Computed values

compound	space group	case	functional	remark	Eb to the dislocation (q = +1, Eb > 0 attractive) [eV]
SiC	F-43m	interstitial F at the perfect screw dislocation, Burgers vector 1/2⟨110⟩, line along ⟨110⟩, core structure: glide set, reconstructed with a double period, one defect per 12.3 Å of line	HSE06 on r2SCAN geometries	the same calculation in r2SCAN missed its lab check in Si	6.11